{"compound": "diberyllium boride", "space_group": "Fm-3m", "system": "on the lattice of Be2C", "method": "DFT-PBEsol", "nearest-neighbor distance averaged over all atoms [Å]": 1.866, "⟨d_NN⟩ (B site, 8-fold coordination) [Å]": 1.866}
{"compound": "HfVWC2", "space_group": "R3m", "method": "MACE-MPA-0 (machine-learned potential)", "remark": "without LO-TO splitting", "ω_max(Γ) [cm⁻¹]": 620}